Relaxed structures from a DFT study of C on N's site in a stack of amorphous HfO2 and amorphous SiO2 between TiN(001) electrodes with 1.7 more O per nm²

They can include metastable forms and reference structures, such as a clean host or a free molecule. Learned potentials proposed many of the starting structures, and made any amorphous part.

A periodic cell (CHf35N64O122Si24Ti65), relaxed in r2SCAN:
311
Lattice="10.79 0 0 0 10.79 0 -0.2897 2.055 31.5144" pbc="T T T"
N 6.378 0.287 0.046
N 5.53 4.41 0.021
N 0.561 7.716 0.009
N 8.857 9.406 0.034
N 2.24 10.218 0.037
N 3.926 1.937 0.052
N 8.051 2.734 0.105
Ti 3.48 4.008 0.144
N 9.694 5.271 0.074
Ti 0.997 5.687 0.137
Ti 5.111 6.485 0.143
N 7.181 6.873 0.068
Ti 2.64 8.134 0.143
N 4.679 8.544 0.057
Ti 4.306 10.622 0.077
Ti 5.956 2.324 0.167
Ti 6.41 0.257 2.146
N 8.469 0.68 2.099
Ti 10.541 1.092 2.08
N 1.806 1.508 2.083
Ti 3.855 1.899 2.133
N 5.972 2.333 2.13
Ti 8.102 2.744 2.119
N 10.122 3.169 2.085
Ti 1.366 3.531 2.13
N 3.47 3.995 2.121
N 7.625 4.819 2.104
Ti 9.661 5.239 2.122
N 0.971 5.658 2.107
Ti 3.048 6.072 2.125
N 5.136 6.491 2.121
Ti 7.24 6.915 2.122
N 9.278 7.326 2.09
Ti 0.513 7.766 2.138
N 2.627 8.157 2.116
N 6.803 8.979 2.09
Ti 8.869 9.404 2.104
N 0.146 9.82 2.071
Ti 2.2 10.266 2.115
N 4.306 10.639 2.119
Ti 5.591 4.419 2.162
Ti 4.736 8.582 2.15
N 10.532 1.098 4.234
Ti 5.967 2.327 4.222
N 8.043 2.75 4.248
N 1.388 3.579 4.229
Ti 3.461 3.998 4.224
N 5.551 4.412 4.24
N 9.692 5.244 4.23
Ti 0.987 5.667 4.209
N 3.053 6.077 4.248
Ti 5.122 6.492 4.219
N 7.213 6.902 4.242
N 0.563 7.743 4.226
Ti 2.633 8.15 4.23
N 4.726 8.566 4.244
Ti 6.813 8.987 4.223
N 8.872 9.397 4.221
Ti 0.147 9.822 4.245
Ti 4.304 10.645 4.246
N 6.389 11.048 4.245
Ti 8.457 0.682 4.293
Ti 1.814 1.508 4.294
N 3.879 1.923 4.257
Ti 10.108 3.157 4.275
Ti 7.629 4.823 4.272
Ti 9.284 7.322 4.264
N 2.223 10.233 4.257
N 5.959 2.331 6.346
Ti 1.363 3.591 6.341
N 3.458 4.005 6.327
Ti 5.549 4.417 6.315
Ti 9.688 5.244 6.322
N 0.974 5.668 6.349
N 5.138 6.49 6.326
Ti 0.568 7.745 6.318
N 2.649 8.156 6.343
Ti 4.743 8.563 6.331
Ti 8.875 9.384 6.339
Ti 6.385 11.034 6.342
N 8.454 0.679 6.378
Ti 10.533 1.086 6.363
N 1.802 1.512 6.382
Ti 3.878 1.934 6.414
Ti 8.024 2.764 6.387
N 10.098 3.163 6.391
N 7.619 4.825 6.368
Ti 3.072 6.083 6.394
Ti 7.198 6.894 6.38
N 9.287 7.312 6.375
N 6.805 8.976 6.385
N 0.16 9.814 6.377
Ti 2.231 10.224 6.396
N 4.308 10.638 6.369
Ti 8.438 0.63 8.448
Ti 1.755 1.561 8.439
Ti 5.934 2.353 8.428
Ti 10.107 3.21 8.446
Ti 3.443 4.025 8.374
N 5.524 4.416 8.368
N 9.702 5.22 8.406
Ti 0.923 5.682 8.438
Ti 5.157 6.499 8.397
N 0.578 7.739 8.43
Ti 2.653 8.154 8.422
N 4.75 8.575 8.395
C 8.894 9.383 8.449
Ti 4.375 10.569 8.38
N 10.535 1.101 8.549
N 3.86 1.917 8.539
N 1.351 3.618 8.45
Ti 7.611 4.789 8.45
N 3.064 6.082 8.53
N 7.22 6.894 8.547
Ti 9.334 7.324 8.471
Ti 0.117 9.762 8.471
N 6.37 11.041 8.468
N 8.015 2.753 8.607
Ti 6.855 9.025 8.556
N 2.286 10.227 8.702
O 2.9 8.07 10.442
O 8.517 0.699 10.506
O 5.837 2.476 10.474
O 7.575 4.763 10.496
O 5.188 6.444 10.527
O 9.228 7.089 10.547
O 0.219 9.905 10.49
O 1.672 1.907 10.6
O 3.131 4.02 10.564
O 1.012 5.803 10.566
O 7.116 8.889 10.632
Hf 3.859 2.094 10.69
O 10.092 3.043 10.687
Hf 3.258 6.109 10.689
Hf 7.177 6.785 10.741
Hf 7.775 2.765 10.927
Hf 10.595 0.999 11.105
Hf 2.167 9.793 11.056
O 3.97 10.841 11.227
Hf 1.03 3.937 11.396
Hf 10.483 7.063 12.034
Hf 7.901 10.137 12.035
O 1.386 8.181 12.396
O 6.819 1.139 12.485
O 1.322 11.097 12.513
O 10.493 5.041 12.63
O 2.63 5.505 12.625
O 9.445 1.097 12.741
O 3.878 2.16 12.742
O 9.373 8.811 12.741
O 7.974 3.475 12.849
O 7.153 6.662 12.848
O 6.106 9.517 12.954
O 5.096 4.483 13.162
Hf 4.924 11.197 13.21
O 1.4 3.147 13.447
Hf 6.851 4.839 13.822
Hf 2.314 7.17 13.85
O 4.168 7.701 13.838
Hf 3.39 3.915 13.972
Hf 8.054 1.753 14.098
O 10.498 6.981 14.187
Hf 6.123 7.914 14.185
Hf 1.832 1.056 14.314
O 3.35 10.377 14.282
O 8.219 10.405 14.408
Hf 10.646 4.736 14.62
Hf 9.814 8.987 14.757
O 1.799 5.487 15.04
O 0.207 10.725 15.014
O 5.951 11.638 14.952
O 3.518 2.095 15.09
O 9.676 2.945 15.059
O 6.772 3.24 15.183
O 6.069 6.167 15.236
O 1.741 8.385 15.395
O 8.556 5.199 15.484
O 8.002 8.123 15.475
O 4.207 4.263 15.826
O 5.521 9.089 15.791
Hf 3.534 9.22 16.118
O 8.194 1.462 16.24
O 1.268 2.029 16.227
Hf 5.109 2.298 16.275
Hf 7.13 10.326 16.271
O 3.483 7.048 16.523
Hf 10.25 1.125 16.564
O -0.048 5.326 16.748
O 10.32 7.908 16.698
Hf 8.216 3.514 16.77
Hf 1.405 6.819 16.817
Hf 5.008 5.737 16.874
Hf 8.628 6.727 16.905
O 9.18 10.112 16.947
O 3.134 10.894 16.964
O 6.228 3.914 17.526
O 6.089 11.611 17.54
O 9.874 2.787 17.739
O 6.728 6.787 17.711
Hf 2.236 1.594 17.991
O 4.093 2.564 18.117
O 0.504 11.078 18.126
O 1.477 8.472 18.188
O 6.987 9.361 18.164
O 8.67 4.982 18.266
Hf 10.308 9.227 18.404
O 4.135 8.999 18.523
Hf 0.064 4.312 18.598
O 1.607 5.799 18.628
O 4.473 6.236 18.77
O 9.138 7.474 18.986
O 1.492 3.127 19.079
Hf 5.741 7.956 19.068
O 7.532 2.14 19.208
Hf 5.813 3.091 19.325
Hf 7.031 11.009 19.348
Hf 2.523 9.189 19.721
O 9.004 10.342 19.925
O 2.721 11.332 19.878
Hf 2.944 5.743 20.113
Hf 8.409 5.944 20.125
O 5.32 12.022 20.15
O 0.453 9.309 20.387
O 10.156 4.797 20.549
O 7.034 4.339 20.564
O 4.576 4.499 20.633
O 6.306 6.695 20.634
O 6.297 9.398 20.619
O 3.066 7.597 20.705
Si 3.914 11.715 20.902
Si 10.014 10.04 21.187
Si 5.878 5.253 21.287
O 1.725 5.132 21.574
O 4.13 10.266 21.641
O 3.731 2.153 21.933
O 10.571 11.333 21.942
Si 0.293 4.545 21.956
O 8.413 6.245 22.046
Si 5.678 9.829 22.046
O 0.375 2.975 22.295
O 9.294 9.076 22.276
O 6.521 11.141 22.515
O 5.748 5.209 22.879
Si 0.439 1.549 23.013
O 5.64 8.746 23.228
O 10.369 5.192 23.257
O 1.971 11.9 23.345
Si 3.36 1.902 23.522
O 6.562 2.805 23.503
Si 8.928 5.896 23.523
O 0.648 8.479 23.611
Si 9.82 8.657 23.767
Si 6.223 12.051 23.848
O 3.192 9.21 24.033
Si 6.409 4.321 24.083
O 4.62 11.865 24.133
O 7.876 4.959 24.341
O 9.13 7.302 24.29
O 10.489 12.216 24.441
O 3.188 3.203 24.456
Si 4.618 8.574 24.474
Si 1.761 8.896 24.718
O 4.338 7.014 24.794
O 9.541 9.819 24.845
O 7.091 11.488 25.045
O 5.409 4.272 25.36
Si -0.222 10.927 25.449
O 1.243 10.222 25.462
Si 3.859 3.928 25.766
O 1.964 7.67 25.762
O 5.144 9.204 25.869
Si 3.298 6.798 26.047
O 2.975 5.244 26.07
Si 7.163 11.586 26.67
O 10.253 11.36 26.938
O 7.876 2.214 26.96
O 7.871 10.211 27.147
O 3.769 3.131 27.154
O 5.63 11.735 27.186
O 4.01 7.38 27.391
Si 4.923 8.733 27.435
O 8.213 4.814 27.588
O 8.673 7.502 27.61
O 1.705 12.451 27.629
O 10.185 3.02 27.826
Si 8.585 3.271 27.975
Si 0.125 12.374 28.023
Si 7.911 8.887 28.11
O 6.322 8.476 28.155
O 4.166 9.901 28.287
Si 2.834 2.558 28.365
Si 8.535 6.126 28.526
Si 5.003 11.283 28.611
O 3.93 12.4 29.205
O 2.092 3.525 29.399
O 9.799 5.644 29.441
O 8.091 2.915 29.468
O 8.673 9.293 29.47
O -0.08 11.806 29.495
O 7.338 6.501 29.556
O 6.24 11.062 29.581
Ti 8.146 2.767 31.287
Ti 1.609 3.576 31.265
Ti 9.886 5.266 31.266
Ti 8.953 9.349 31.282
Ti -0.137 11.848 31.34
Ti 7.286 6.845 31.365
Ti 6.499 11.059 31.443
N 10.269 3.185 31.505
N 1.129 5.638 31.504
N 2.764 8.129 31.492
